1. Σ33(225) symmetric tilt grain boundary with a [1-10] tilt axis in BCC Ta: DFT-r2SCAN (remark: may depend on the cell's size) radius of the largest interstitial hole, to the nearest nucleus 2.16 Å
2. reaction Ru(chd)(CO)3* → Ru(chd)(CO)2* + CO* on Ru/Si-terminated CsCl-type RuSi(110), chd: 1,3-cyclohexadiene: RPBE//rev-vdW-DF2 (remark: DFT didn't follow the whole path; the saddle is mainly another motion than the bond's breaking; the reactant is unbound in this method, so this means little) activation barrier from the adsorbed reactant 0.54 eV
3. an isolated pair of neutral Ge and Rh atoms, lowest electronic state found, relative to the separate atoms: scalar-relativistic Hartree-Fock (remark: not checked against measurements) interaction energy (0.7 Å apart) 656.3 eV, interaction energy (0.8 Å apart) 400.7 eV, interaction energy (0.9 Å apart) 252.3 eV, interaction energy (1 Å apart) 160.6 eV, interaction energy (1.1 Å apart) 102.8 eV, interaction energy (1.2 Å apart) 64.39 eV
4. amorphous In-Ga-O with In:Ga = 3:1, Ga atom (bonded to 5 O at 1.90 to 1.98 Å), defect-free, quenched sample 2: HSE06 on r2SCAN geometries (remark: such values missed their lab check; a learned potential made the glass) quadrupole coupling C_Q of ⁷¹Ga 12.6 MHz